Simulation summary

* rhombohedral lanthanum aluminate (R-3c, No. 167), nickel replacing aluminum (NiAl), Ni doping level: 12.5%: PBEsol computed energy gap between occupied and unoccupied states 0.000 eV
* tetragonal GeRhZr4 (I422, No. 97): rev-vdW-DF2 mean density of states in a window of roughly ±0.2 eV centred on E_F 0.976 states/eV per atom
* Ga5PAs2Sb2 (I-4m2), (100) surface, 8.2 Å film: optB88-vdW E_vac − E_VBM 4.8 eV
* CrWB2 (I41md): r²SCAN mean density of states in a window of roughly ±0.4 eV centred on E_F 0.474 states/eV per atom, enthalpy of mixing ΔH_mix from the I41/amd end members CrB and WB 7.023 meV atom⁻¹
* In7Te10 (R32), Cu substituting for Te (site 4 of 5), 1 in 20: PBEsol substitutional energy 2.4 eV
* monoclinic Bi3InSSeTe4 (Cm, No. 8): rVV10 heat of formation -0.3 eV atom⁻¹
* tetragonal Br2Cs4O (I4/mmm, No. 139): r²SCAN average electron effective mass 0.42 m_0
* (101)-oriented tetragonal BNb4Si surface (P4/mcc, No. 124), 3.8 Å thick: r²SCAN computed energy band gap 0.0 eV
* cubic Co4PtTi (F-43m, No. 216), neutral platinum vacancy (VPt), simulation box of 24 atoms: r²SCAN (remark: doubtful) average outward displacement of the defect's nearest neighbors 0.002 Å, largest displacement magnitude among host-lattice atoms 0.004 Å
* monoclinic arsenic triselenide (C2/m, No. 12), freestanding sheet, 2-layer: PBEsol+D3 computed energy band gap 0.6 eV [measured: bulk As2Se3 (amorphous): optical gap 1.76 eV (Tauc plot)]
* monoclinic AsIn6N5 (Cm, No. 8), neutral antisite arsenic on the nitrogen sublattice (AsN) (site 2 of 3), 36 atoms per supercell, pure elements as reference: r²SCAN defect formation enthalpy ΔH_f 1.0 eV
* Ir3Si, (101) slab, thickness ~11 Å, Pt replacing the outermost Ir atoms: r²SCAN WF 5.2 eV
* Co2AgAl (P-6m2), (11-20) surface, 5.3 Å film: HSE06 mean density of states in a window of roughly ±0.2 eV centred on E_F 0.323 states/eV per atom, spin polarization P close to the Fermi level -1.16 %, maximum spin magnetic moment on a single atom 2.032 Bohr magnetons
* trigonal CN7V2W6 (P3m1, No. 156): PBEsol mean density of states in a window of roughly ±0.4 eV centred on E_F 0.431 states/eV per atom, modulus of rigidity (Hill average) 223.4 GPa, aggregate Young's modulus Y (VRH) 563.0 GPa, second-order elastic constant C11 709.3 GPa, second-order elastic constant C12 197.9 GPa, second-order elastic constant C13 224.0 GPa
* (010)-oriented monoclinic AlInSe2 surface (Cc, No. 9), 13.0 Å thick: HSE06 (remark: doubtful: it includes the strain energy of another functional's geometry) E_surf 0.2 J/m^2
* cubic CuGaLaMg (F-43m, No. 216), lead replacing magnesium (PbMg), 1-in-8 replacement: HSE06 mean density of states in a window of roughly ±0.4 eV centred on E_F 0.368 states/eV per atom
* cubic CoTi (Pm-3m, No. 221): GAM mean density of states in a window of roughly ±0.4 eV centred on E_F 0.978 states/eV per atom, spin polarization P close to the Fermi level 35.85 %, maximum spin magnetic moment on a single atom 1.109 Bohr magnetons
* (110)-oriented tetragonal CrN5Nb2Ta2 surface (I4mm, No. 107), 8.6 Å thick: r²SCAN (remark: not the ground state) average distance from each atom to its closest neighbor 2.127 Å, film thickness (nucleus to nucleus) 7.141 Å, minimum atomic pair distance r_min 2.072 Å
* tetragonal Au2NiSc3 (P4/mmm, No. 123), platinum replacing gold (PtAu), 1-in-8 replacement: vdW-DF-cx (remark: doubtful: it includes the strain energy of another functional's geometry) substitutional energy -0.9 eV
* monoclinic GaN4ScY2 (C2/m, No. 12): r²SCAN lattice parameter a 10.75 Å, b-axis lattice constant 3.268 Å, lattice parameter c 5.794 Å, ρ_calc 5.749 g/cm³, average distance from each atom to its closest neighbor 2.259 Å, lattice angle β of the conventional cell 98.48 deg
* Zr3Cu4Al2 (C2/m), (110) surface, 7.6 Å film: PBEsol mean density of states in a window of roughly ±0.2 eV centred on E_F 0.943 states/eV per atom
* (100)-oriented tetragonal GaNbO6Sr2 surface (I4/m, No. 87), 5.5 Å thick: HSE06 E_vac − E_VBM 5.9 eV
* cubic La3S4 (I-43d, No. 220), carbon replacing sulfur (CS), 1-in-16 replacement: vdW-DF2 (remark: doubtful: the average over energy may be far from the value at the Fermi level itself, and can even change the other way) mean density of states in a window of roughly ±0.4 eV centred on E_F 0.665 states/eV per atom
* AgP2S6V, antimony replacing phosphorus (Sb_P) in a sheet, 1-in-4 replacement: r²SCAN (remark: not the ground state) total spin moment per cell 4 Bohr magnetons, maximum spin magnetic moment on a single atom 1.886 Bohr magnetons
* (010)-oriented orthorhombic La2OS2 surface (Cmc2_1, No. 36), 15.3 Å thick: PBEsol+D3 computed energy band gap 1.9 eV
* orthorhombic As2Ga3InP2 (Pmm2, No. 25), neutral arsenic vacancy (VAs) (next to 4 Ga), simulation box of 32 atoms: DD-r2SCANH computed largest eigenvalue gap in the neighborhood of the Fermi level 0.413 eV, computed energy gap between occupied and unoccupied states 0.000 eV
* (110)-oriented half-Heusler MgPdSb surface, 6.6 Å thick: PBEsol E_surf 1.0 J/m^2
* (100)-oriented monoclinic Al2InPd8 surface (C2/m, No. 12), 6.4 Å thick: HSE06 WF 4.6 eV
* Fe3Ni8 (C2/m): EAM (force field) modulus of rigidity (Hill average) 118.7 GPa, aggregate Young's modulus Y (VRH) 304.8 GPa, Hill-averaged Poisson ratio 0.284, polycrystalline P-wave velocity 6.556 km/s, transverse wave speed c_T in a polycrystalline solid 3.603 km/s, Debye temperature from elastic constants 545.8 K
* (111)-oriented Cu3Au-type Ni3Sn surface, 4.2 Å thick: r²SCAN mean density of states in a window of roughly ±0.2 eV centred on E_F 1.551 states/eV per atom
* (110)-oriented tetragonal AlMn2Si surface (P4/mmm, No. 123), 8.1 Å thick: r2SCAN+rVV10 net magnetization 1.3 Bohr magnetons per atom
* (010)-oriented orthorhombic C2KRb surface (Pnma, No. 62), 14.3 Å thick: HSE06 average distance from each atom to its closest neighbor 2.115 Å, film thickness (nucleus to nucleus) 11.74 Å, minimum atomic pair distance r_min 1.255 Å